- Al₂O₃ on (001)-oriented Si, O atom (bonded to 3 Al at 1.70 to 1.95 Å; 3.8 Å from the defect's centre; 2.8 Å into the amorphous Al2O3 from the interface) at interstitial H (charge -1; 0.9 Å into the Si from the interface) in a stack: r²SCAN ΔSCF on HSE06 geometries (remark: atoms' shifts narrowly missed their lab check; one small model of the interface) O 1s BE shift (reference: mean peak position inside the amorphous Al₂O₃, defect absent) -0.45 eV
- rutile GeO₂ (P4₂/mnm), complex formed by aluminum incorporated on the germanium sublattice and antimony incorporated on the germanium sublattice (Al_Ge–Sb_Ge), charge 0, atom: O with 1 Ge at 1.89 Å, 1 Al at 1.90 Å and 1 Sb at 1.93 Å, 1.9 Å from the defect: r²SCAN ΔSCF (remark: such values missed their lab check) ΔBE(O 1s) vs. defect-free bulk 0.00 eV, initial-state term of ΔEB(O 1s) (defective minus perfect crystal) -0.13 eV, final-state term of the O 1s CLS (referenced to the defect-free bulk) 0.13 eV
- orthorhombic HfO2(100) on amorphous Al2O3, O atom (bonded to 3 Al at 1.76 to 1.87 Å; 4.9 Å into the amorphous Al2O3 from the interface) in a stack: HSE06 ΔSCF (remark: atoms' shifts narrowly missed their lab check; one small model of the interface) core-level shift (CLS) of O 1s from its mean binding energy at interior sites of the amorphous Al₂O₃ -0.49 eV
- a-InZnO (In:Zn = 1:2), O atom (of a hydroxyl; neighbours Zn at 2.01 Å (which has 5 O), In at 2.16 Å (6 O); H at 0.971 Å; 0.97 Å from the defect) at interstitial H (charge -1; as a hydroxyl; nearest metals Zn at 2.2 Å, In at 2.5 Å, Zn at 2.5 Å, Zn at 2.6 Å and Zn at 2.7 Å): LAK ΔSCF on r²SCAN geometries (remark: a learned potential made the glass; it may ionize in a larger cell; metals trap two of the electrons, and in HSE06 such forms are almost never as stable as charge +1; includes a lasting rearrangement of the glass; without the cell's charged background, about 0.2 eV higher per unit of positive charge) O 1s core-level binding energy shift relative to the O average in the defect-free film 0.92 eV
- single-layer WS₂ with an amorphous HfO₂ overlayer, O atom (bonded to 4 Hf at 2.02 to 2.71 Å; 2.3 Å from the defect's centre; 4.8 Å into the amorphous HfO2 from the interface) at an O vacancy (charge 0; 5.2 Å into the amorphous HfO2 from the interface) in a stack: r²SCAN ΔSCF on HSE06+D3(BJ) geometries (remark: atoms' shifts narrowly missed their lab check; one small model of the interface) ΔEB(O 1s) relative to the same atom in the defect-free system 0.06 eV
- HfZrO₄ (hafnium zirconium oxide) (Pc), complex formed by tantalum incorporated on the hafnium sublattice and a vacancy on the hafnium sublattice (Ta_Hf–V_Hf), polar orthorhombic phase, Hf and Zr in alternate (001) planes, charge -3, atom: O with 2 Zr at 2.05 to 2.10 Å and 1 Hf at 2.12 Å, 2.3 Å from the defect: PBEsol ΔSCF on r²SCAN geometries (remark: such values missed their lab check) ΔEB(O 1s) relative to the same site in the perfect lattice -1.15 eV, O 1s core-level shift with respect to the site-averaged pristine bulk value -0.93 eV
- rhombohedral LaAlO3 (R-3c), Ca on La's site next to Hf on Al's site, charge 0, atom: O with 1 Al at 1.84 Å, 1 Hf at 2.00 Å, 1 Ca at 2.49 Å and 3 La at 2.75 to 3.07 Å, 2.0 Å from the defect: r²SCAN ΔSCF (remark: such values missed their lab check) ΔBE(O 1s) vs. defect-free bulk 0.21 eV, initial-state term of ΔEB(O 1s) (defective minus perfect crystal) 0.25 eV, final-state term of the O 1s CLS (referenced to the defect-free bulk) -0.04 eV
- amorphous Al2O3 on amorphous InGaZn4O7, O atom (bonded to 1 W at 1.81 Å and 1 Zn at 1.98 Å with an angle of 145°; bonded to the added W; 1.4 Å into the amorphous InGaZn4O7 from the interface) at W on Zn's site with added H (charge +5; 1.9 Å into the amorphous InGaZn4O7 from the interface) in a stack: r²SCAN ΔSCF on HSE06 geometries (remark: atoms' shifts narrowly missed their lab check; one small model of the interface; includes a wider rearrangement of the stack; an unsure alignment) O 1s BE shift (reference: mean peak position inside the amorphous InGaZn₄O₇, defect absent) 1.18 eV
- amorphous indium gallium zinc oxide with an atomic ratio of In:Ga:Zn = 5:1:6, O atom (neighbours Ga at 1.87 Å (which has 4 O), Zn at 2.01 Å (4 O), Zn at 2.01 Å (3 O), Zn at 2.02 Å (4 O); 2.73 Å from the defect) at interstitial H (charge -1; as H on metal; nearest metals Zn at 1.6 Å, In at 2.6 Å, Zn at 2.7 Å, Ga at 3.1 Å and Zn at 3.1 Å): r²SCAN ΔSCF (remark: not checked against measurements; a learned potential made the glass; usually not the lowest form at this charge; includes a lasting rearrangement of the glass; without the cell's charged background, about 0.2 eV higher per unit of positive charge) O 1s core-level binding energy shift relative to the O average in the defect-free film 0.65 eV
- Si₄O₅N₂ on (001)-oriented Si, O atom (bonded to 2 Si at 1.60 to 1.61 Å with an angle of 153°; 3.2 Å from the defect's centre; 2.8 Å into the amorphous Si4O5N2 from the interface) at a Si dangling bond (backed by three Si, a model of the Pb1 centre) with added F (charge 0; 0.4 Å into the Si from the interface) in a stack: r²SCAN ΔSCF on HSE06 geometries (remark: atoms' shifts narrowly missed their lab check; one small model of the interface) ΔEB(O 1s) relative to the same atom in the defect-free system -0.08 eV
- SiO2 on relaxed Si0.25Ge0.75(001), O atom (bonded to 2 Si at 1.60 to 1.66 Å with an angle of 134°; 3.4 Å from the defect's centre; 1.5 Å into the amorphous SiO2 from the interface) at a Ge dangling bond (backed by two Ge and one Si) (charge -1; 0.3 Å into the Si0.25Ge0.75 from the interface) in a stack: HSE06 ΔSCF (remark: atoms' shifts narrowly missed their lab check; one small model of the interface; the alloy is an ordered stand-in) ΔEB(O 1s) relative to the same atom in the defect-free system -0.75 eV
- GeO₂ on (001)-oriented Ge, O atom (bonded to 2 Ge at 1.76 Å with an angle of 125°; 4.2 Å from the defect's centre; 5.0 Å into the amorphous GeO2 from the interface) at a Ge dangling bond (backed by three O) (charge -1; 3.4 Å into the amorphous GeO2 from the interface) in a stack: r²SCAN ΔSCF on HSE06 geometries (remark: atoms' shifts narrowly missed their lab check; one small model of the interface) O 1s BE shift (reference: mean peak position inside the amorphous GeO₂, defect absent) -0.45 eV
- beta-Ga₂O₃, complex formed by beryllium incorporated on the gallium sublattice and calcium incorporated on the gallium sublattice (Be_Ga–Ca_Ga), charge 0, on the Ga site with 4 O at 1.84 to 1.87 Å and the Ga site with 6 O at 1.94 to 2.08 Å, atom: O with 1 O at 1.51 Å, 1 Be at 1.72 Å, 1 Ga at 2.16 Å and 1 Ca at 2.40 Å, 1.7 Å from the defect: HSE06 ΔSCF on r²SCAN geometries (remark: such values missed their lab check) ΔEB(O 1s) relative to the same site in the perfect lattice 2.27 eV, O 1s core-level shift with respect to the site-averaged pristine bulk value 2.04 eV
- bare Al(111) surface, O atom (in OH; bonded to H, and to 2 Al of the surface) of the adsorbed product of the step H2O → OH* + H* (H2O dissociates at a bond to H), θ = 0.91 nm⁻²: r²SCAN ΔSCF on r²SCAN+rVV10 geometries (remark: not checked against measurements; the product may have lower forms) XPS chemical shift of O 1s vs. O bonded to 2 H in H₂O(g) (adsorbate-free surface work function added) -3.83 eV, initial-state O 1s binding energy shift (vs. O bound to 2 H in gaseous H₂O, work function of the adsorbate-free surface added) 1.03 eV, final-state (FS) term of the O 1s CLS (ref. O bound to 2 H in H₂O gas, adsorbate-free surface WF added) -4.86 eV
- H-terminated diamond(111) surface, one H atom per outermost C atom, O atom (in ClMoO2; bonded to Mo; one of 2 alike) of the adsorbed product of the step C-H* + MoO2Cl2 → C-MoO2Cl* + HCl, θ = 1.14 nm⁻²: PBEsol ΔSCF on r²SCAN+rVV10 geometries (remark: not checked against measurements; the product may have lower forms; less sure, as electrons probably drifted into a level that the hole pulls down) O 1s core-level shift (CLS) from the line of O bound to Mo in gas-phase MoO₂Cl₂ -3.27 eV
- amorphous Al₂O₃ with an amorphous ZrO₂ overlayer, O atom (bonded to 4 Zr at 2.04 to 2.30 Å; 2.4 Å from the defect's centre; 6.0 Å into the amorphous ZrO2 from the other interface) at an O vacancy (charge +1; spin moment 1 μB; 5.7 Å into the amorphous ZrO2 from the interface) in a stack: PBEsol ΔSCF on HSE06 geometries (remark: atoms' shifts narrowly missed their lab check; one small model of the interface; the mean of any spin-split line) ΔEB(O 1s) relative to the same atom in the defect-free system 0.41 eV
- bare Cu(111) surface, O atom (in C4CoO4; bonded to C; O-C 1.16 Å; one of 6 alike) of reacted Co2(CO)8 (split into 2 × C4CoO4 (on Cu)), θ = 1.14 nm⁻²: r²SCAN ΔSCF on r²SCAN+rVV10 geometries (remark: not checked against measurements; other products may be lower) ΔEB(O 1s) + Φ(adsorbate-free surface), relative to the average over 6 O bonded to C in gaseous Co₂(CO)₈ -3.38 eV, initial-state part of the O 1s shift (relative to O bonded to C in gaseous Co2(CO)8, a mean over 6 such atoms, after adding the adsorbate-free surface's work function) -0.67 eV, final-state (screening) part of the O 1s shift (relative to O bonded to C in gaseous Co2(CO)8, a mean over 6 such atoms, after adding the adsorbate-free surface's work function) -2.71 eV
- monoclinic-phase (001) HfO₂ on top of a-SiO₂, O atom (bonded to 4 Hf at 2.13 to 2.37 Å; 2.1 Å from the defect's centre; 5.2 Å into the monoclinic HfO2 from the interface) at an O vacancy (charge +2; 5.9 Å into the monoclinic HfO2 from the interface) in a stack: HSE06 ΔSCF (remark: atoms' shifts narrowly missed their lab check; one small model of the interface) ΔEB(O 1s) relative to the same atom in the defect-free system 0.84 eV
- Ru(0001) with 1 ML of H in fcc sites, O atom (in a molecule with no bond to the surface; bonded to C and Hf; O-C 1.39 Å, O-Hf 1.90 Å) of intact adsorbed Hf(OMe)4, θ = 0.99 nm⁻²: RPBE ΔSCF on r²SCAN+rVV10 geometries (remark: not checked against measurements; the hole is probably overscreened in this small cell) core-level O 1s binding-energy shift (relative to O bonded to C and Hf in gaseous Hf(OMe)4, after adding the adsorbate-free surface's work function) 0.33 eV
- amorphous indium gallium zinc oxide with an atomic ratio of In:Ga:Zn = 2:1:1, O atom (neighbours In at 2.12 Å (which has 5 O), In at 2.19 Å (6 O), In at 2.20 Å (6 O), In at 2.24 Å (6 O)), non-defective cell, melt-quench realization 8: LAK ΔSCF on r²SCAN geometries (remark: not checked against measurements; a learned potential made the glass) O 1s core-level binding energy shift relative to the O average in the defect-free film -0.19 eV
- SiO₂ on the (001) surface of Si₀.₇₅Ge₀.₂₅ constrained in plane to the silicon lattice, O atom (bonded to 2 Si at 1.62 to 1.71 Å with an angle of 167°; 3.8 Å from the defect's centre; 0.1 Å into the amorphous SiO2 from the interface) at a Si vacancy (charge -1; spin moment 1 μB; 3.4 Å into the Si0.75Ge0.25 from the interface) in a stack: r²SCAN ΔSCF on HSE06 geometries (remark: atoms' shifts narrowly missed their lab check; one small model of the interface; the alloy is an ordered stand-in; the mean of any spin-split line; atoms move off their sites; a bond of the stack has broken; the defect has rebonded away from its first site) ΔEB(O 1s) relative to the same atom in the defect-free system -0.79 eV
- amorphous indium gallium zinc oxide with an atomic ratio of In:Ga:Zn = 1:2:1, O atom (neighbours Ga at 1.81 Å (which has 4 O), In at 2.01 Å (5 O), Zn at 2.48 Å (5 O)), non-defective cell, melt-quench realization 6: HSE06 ΔSCF on r²SCAN geometries (remark: not checked against measurements; a learned potential made the glass) O 1s core-level binding energy shift relative to the O average in the defect-free film -0.62 eV
- (001)-oriented anatase TiO₂ after surface hydroxylation (4.7 × 10¹⁴ terminal OH groups/cm²), O atom (in CHO2; bonded to C, and to Ti of the surface; one of 2 alike) of the adsorbed product of the step OH* + HCOOH → O2CH* + H2O, θ = 0.78 nm⁻²: HSE06 ΔSCF on r²SCAN+rVV10 geometries (remark: not checked against measurements; the real surface's full reconstruction is left out; the product may have lower forms) O 1s core-level shift (CLS) from the line of O bound to C in gas-phase HCOOH -0.71 eV
- Mo(110)/monoclinic HfO₂(010)/Mo(110) with an excess of 5.6 O atoms nm⁻², O atom (bonded to 3 Hf at 2.09 to 2.16 Å and 1 Ti at 2.32 Å; bonded to the added Ti; 4.3 Å into the monoclinic HfO2(010) from the electrode's outer plane) at Ti on Hf's site (3.2 Å into the monoclinic HfO2(010) from the electrode's outer plane) in a stack: r²SCAN ΔSCF (remark: atoms' shifts narrowly missed their lab check; one small model of the interface; the shift's zero is unsure by a few tenths of an eV) BE(O 1s) − mean BE(O 1s in defect-free monoclinic HfO₂(010), 3–5.5 Å from the metal) -0.21 eV